{"formula": "Mn3Se4", "sg": "Fd-3m", "case": "on the lattice of Ni3Se4", "xc": "optB86b-vdW", "net magnetic moment [μB per atom]": 1.15}
{"formula": "CoBaNaH₆", "sg": "F4̄3m", "case": "+2.25% shear, axes [110] and [001]", "xc": "hybrid DFT (HSE06)", "calculated smallest direct gap [eV]": 4.428, "energy relative to the unstrained cell [meV/atom]": 0.247, "shear stress [GPa]": 0.298}
{"formula": "ordered SrCaMg₀.₅Cd₀.₅P₂", "sg": "Cm", "case": "uniaxially strained by +2% along [100]", "xc": "MACE-MPA-0+D3(BJ) (machine-learned potential)", "energy relative to the unstrained cell [meV/atom]": 2.080, "uniaxial stress, positive in tension [GPa]": 1.403}
{"formula": "PdHF₆", "sg": "C2/m", "case": "under biaxial strain of -0.75% in the (001) plane", "xc": "optB88-vdW", "calculated band gap [eV]": 0.00}
{"formula": "BaAuAg", "sg": "C2/m", "case": "-0.75% uniaxial strain along [100]", "xc": "MACE-MPA-0 (machine-learned potential)", "volume [Å³ per atom]": 29.9}
{"formula": "Au4Mn2Li3", "sg": "C2/m", "xc": "hybrid DFT (HSE06)", "formation energy [eV per atom]": -0.38}
{"formula": "β-Cr2N", "sg": "P-31m", "xc": "DFT-PBEsol", "density of states within about 0.2 eV of the Fermi level [states/eV per atom]": 1.032}
{"formula": "Ni₆RhCr", "sg": "Fmmm", "xc": "DFT-PBEsol", "calculated band gap [eV]": 0.00}